DFT results

Ta5Nb5C2N3 in P3m1 by SevenNet-l3i5 (machine-learned potential) -> modulus of rigidity (Hill average) 87.52 GPa, Young's modulus (Voigt–Reuss–Hill average) 234.7 GPa, C11 355.1 GPa, C12 148.1 GPa, C13 201.4 GPa, C33 422.8 GPa
rhombohedral potassium niobate, Sc substituting for Nb (ScNb), 1 in 7 by r2SCAN-L (remark: doubtful: it includes the strain energy of another functional's geometry) -> substitution energy 2.50 eV
eta-uranium trioxide (100), 5.2 Å film by PBEsol -> E_vac − E_VBM 7.80 eV
Ga4 In2 Se3 Te3 in Cm, no. 8 by r2SCAN+D3(BJ) -> unit-cell edge length a 17.44 Å, unit cell dimension b 4.004 Å, unit-cell parameter c 10.39 Å, ρ 5.352 g/cm3, average distance from each atom to its closest neighbor 2.551 Å, conventional unit-cell parameter β 105.2 °
Ag1 Ni2 Si1 (110) in P4/mmm, no. 123, 9.7 Å film by HSE06 (remark: doubtful: it includes the strain energy of another functional's geometry) -> surface formation energy 1.29 J m⁻²
ordered Cd0.5Zn0.5S (100) in P-4m2, no. 115, 17.7 Å film by HSE06 -> electron affinity χ 3.91 eV
Te4 V1 Zr1 in P2/m, no. 10, 2D sheet, 1 layer by r2SCAN+rVV10 (remark: doubtful: it includes the strain energy of another functional's geometry) -> formation energy from the elements -0.63 eV per atom
Pt12 W1 in Im-3, no. 204 by MACE-MPA-0 (machine-learned potential) -> lowest Γ-point phonon frequency excluding acoustic modes (imaginary reported as negative) 61.54 cm⁻¹
Mg2V2O7 (magnesium pyrovanadate) in C2/m, no. 12, (110)-oriented surface, 15.1 Å film by MS1 (remark: doubtful: it includes the strain energy of another functional's geometry) -> surface formation energy 0.57 J m⁻²
Rb1 Sb1 Sr1 (100) in P4/nmm, no. 129, 11.2 Å film by HSEsol -> calculated lowest direct band-gap energy E_dir 1.502 eV
V2Rh3 in Immm, (110) surface, 4.3 Å film by r2SCAN -> surface formation energy 2.15 J m⁻²
Ba4 Ir2 O9 in P-3m1, no. 164 by PBEsol -> magnetization M 0.25 μB per atom